First-principles data

crystal	space group	system	functional	remark	result
WHf7N8	Fm-3m	-	r²SCAN+rVV10	-	volume per atom 11 Å^3/atom
Be3Fe	Pm-3m	-	DFT (r2SCAN)	-	spin-phonon shift Δωs-ph at q = 0 4 cm-1; minimum zone-centre optical phonon frequency over the two magnetic orderings 441 cm-1
Al14Sr12O33	P1	-	DFT (r2SCAN)	-	bulk modulus B 96 GPa
Ir2B	P63/mmc	-	DFT (r2SCAN)	-	magnetization M 0.0 μ_B/atom
(110) RuTcV2 surface	Fm-3m	-	DFT (r2SCAN)	-	surface energy per unit area 2.9 J/m2
TiNbPSe	R3m	no spin	DFT (r2SCAN)	-	volume per atom 17 Å^3/atom
MnAl2Ge	Cmcm	(110) surface	DFT (r2SCAN)	-	surface energy per unit area 1.1 J/m2
Sc3AsTe3	P21/m	-	DFT (r2SCAN)	-	volume per atom 27 Å^3/atom
LaRbI4	C2/c	-	hybrid DFT (HSE06)	-	computed minimum direct energy gap 4.05 eV; computed SOC-corrected band gap 3.75 eV
WAl24Y7O48	C2	-	DFT (r2SCAN)	-	calculated density 4.33 g/cm³; energy above the convex hull of competing phases 78 meV atom⁻¹; atomization energy per atom 6.59 eV atom⁻¹
CoTi7C16O48	P-1	-	DFT (r2SCAN)	-	bulk modulus B 36 GPa
TaGa3Ca3Si2O14	P321	-	DFT (r2SCAN)	-	e33,max 0.20 C/m²; maximum longitudinal piezoelectric coefficient d33 2.7 pC/N; largest g33 over all crystal orientations 12.0 mV m/N; maximum shear-mode piezoelectric charge coefficient 38.3 pC/N; dh 0.0 pC/N; highest piezoelectric coupling k² for thickness-longitudinal vibration 0.1 %
RbAu(SeO4)2	C2/m	(001) surface, against: CdTe	HSE06, as a correction to r²SCAN+rVV10	-	HSE06 depth of the valence band maximum below the vacuum level 7.21 eV; depth of the HSE06 conduction band minimum below the vacuum level 4.09 eV
tetragonal scheelite VBiO4	-	-	G0W0 with the Bethe-Salpeter equation (from r²SCAN)	estimated for the indirect exciton, with the direct one at 3.26 eV	computed optical gap E_opt from G_0W_0 plus the Bethe-Salpeter equation 3.19 eV
Rb2Cu2ThSe4	C2/m	-	hybrid DFT (HSE06)	-	computed energy band gap 1.7 eV
CrFeMgO4	P4122	neutral O vacancy, O-rich	r²SCAN+U	-	formation energy E_f 5.2 eV
Tm2V3Ge4	P21/c	(100) surface	DFT (r2SCAN)	on (100), N next to Tm and V, H to Ge, Tm and V	r2SCAN energy of NH3 fragments coadsorbed on neighboring sites -1.24 eV
CsCl2F	P4/mmm	-	r²SCAN+rVV10	-	volume per atom 29 Å^3/atom
Hf16PdBa15O48	Imm2	-	DFT (PBEsol)	-	ΔHf -3.3 eV atom⁻¹
MoCaO4	I41/amd	-	DFT (r2SCAN)	-	magnetization M 0.0 μ_B/atom
CuIrZr2	Pmc21	-	DFT (r2SCAN)	-	calculated density 10.03 g/cm³; energy above the convex hull of competing phases 39 meV atom⁻¹; atomization energy per atom 6.20 eV atom⁻¹; electronic DOS g(EF) 0.67 per eV per atom
TiScO	P4/nmm	no spin	DFT (r2SCAN)	-	computed energy band gap 0.0 eV
thortveitite-type Mg2As2O7	C2/m	-	DFT (r2SCAN)	-	magnetization M 0.0 μ_B/atom
CaHf27Zr26N54	P-1	-	DFT (r2SCAN)	-	calculated density 10.35 g/cm³; energy above the convex hull of competing phases 48 meV atom⁻¹; atomization energy per atom 7.29 eV atom⁻¹; electronic DOS g(EF) 0.30 per eV per atom